| formula | symmetry | system | theory | largest Al–ligand distance in the first coordination shell [angstrom] | strain along the (010) plane normal [%] |
|---|---|---|---|---|---|
| AlInSbBi | Pmm2 | -0.8% biaxial strain in the (010) plane | DFT (r2SCAN) | 2.757 | 0.469 |